crystal & space group & system & theory & remark & result \\
\hline
InAlO3 & P63/mmc & - & PBE & - & mean atomic volume 11.4 Å3/atom \\
orthorhombic MgO4SiZn & No. 74 & - & PBEsol & - & a-axis length 5.704 Å; b 5.786 Å; c 8.112 Å; density 4.510 g/cm³; mean nearest-neighbour distance 1.786 Å; min. O–1NN distance 1.669 Å \\
Cu3Au-type Cu3Pt & - & - & PBE+SOC & doubtful & average Fermi velocity 4.979 10⁵ m/s \\
monoclinic Ni2O5Rb4 & No. 14 & - & PBE+U & - & a-axis length 7.176 Å; b 5.979 Å; c 10.15 Å; conventional unit-cell parameter β 98.70 degrees \\
rhombohedral MgO5Zn4 & No. 166 & -1% equibiaxial strain in (0001) & r2SCAN & - & elastic strain energy 2.262 meV atom⁻¹; direction-averaged in-plane stress σip (positive for tension) -3.767 GPa \\
NbMoCSi & Pmm2 & - & SevenNet-0 (machine-learned potential) & - & total energy with respect to the P3m1 configuration with 14% unlike-atom pairs -52.69 meV atom⁻¹ \\
cubic Ba2BiO6Sb & No. 225 & +2.4% equibiaxial strain in (001) & PBE & - & calculated minimum direct energy gap 2.565 eV \\
tetragonal Ge5Si4Sn & No. 119 & ε_[110] = +1%, uniaxial & PBEsol & doubtful: the gap is so narrow that the bands may be crossed or inverted & calculated VBM–CBM gap 0.09 eV \\